First-principles data

compound; space group; case; method; result
RbYCr2O6; P4/mmm; -; DFT (PBE); "density of states at the Fermi level 0.321 states/eV per atom; spin polarisation near the Fermi level 100 %; largest spin moment on one atom 1.604 μB"
TaTiCN; P3m1; on the lattice of TaMoCN; optB86b-vdW; density of states at the Fermi level 0.680 states/eV per atom